Crystal & Symmetry & Method & Average DOS within approximately ±0.2 eV of the Fermi level [states/eV per atom] \\
\hline
CaAgNiP2 & I-4m2 & DFT-PBEsol & 0.260 \\